Calculated properties

Compound; Symmetry; System; Method; Result
Sb2MnO5; Cmc21; -; PBE+U; calculated Eg sampled on the k-grid (possibly larger than the full-zone gap, set to 0 when less than 0.1 eV) 0.00 eV
MgZn3O4; Amm2; -; WC; hole conductivity effective mass (directional harmonic mean) 0.594 m0
CaPb9Co2; P6/mmm; -; PET-OMat-S (machine-learned potential); "isotropic shear modulus μ (Hill approximation) 8.75 GPa; E_Hill 24.51 GPa; stiffness matrix element C11 54.00 GPa; stiffness matrix element C12 40.86 GPa; stiffness matrix element C13 34.69 GPa; stiffness matrix element C33 44.73 GPa"
ZrW2N3; I4/mmm; -; PET-OMat-S (machine-learned potential); lowest zone-centre optic mode frequency (negative when imaginary) -68.66 1/cm
HfSnS4; Pmma; -; PBE; V/N 25.7 Å^3/atom
L10 NiFe; P4/mmm; +1% biaxial strain in the (001) plane; SevenNet-l3i5 (machine-learned potential); "E_strain 1.334 meV atom⁻¹; average in-plane normal stress (+ tensile, − compressive) 1.829 GPa"
Hf3ZrO8; P-42m; (001)-plane biaxial strain: -2.25%; r2SCAN; "hole conductivity effective mass (directional harmonic mean) 1.240 m0; average in-plane normal stress (+ tensile, − compressive) -14.43 GPa"
BiSbN2Cl2; Cmmm; pressurized to 1.5 GPa; PBE; "maximum distance from N to its first-shell neighbors 2.292 Å; volumetric change -2.148 %"
CuAu-ordered AlGaN2; P-4m2; -; PBE0; calculated band gap 4.63 eV
HfTi3Si4; P21/m; P21/m-ordered, unlike-pair fraction 30%; MACE-MPA-0 (machine-learned potential); V/N 15.4 Å^3/atom
Sr2HfTiO6; Pmm2; (001) plane strained biaxially by +3%, remaining dimensions unchanged; MACE-MPA-0 (machine-learned potential); "E_strain 26.61 meV atom⁻¹; average in-plane normal stress (+ tensile, − compressive) 9.809 GPa"
HfZrO4; R-3m; on the lattice of HfTiO4; PBEsol; hole conductivity effective mass (directional harmonic mean) 0.695 m0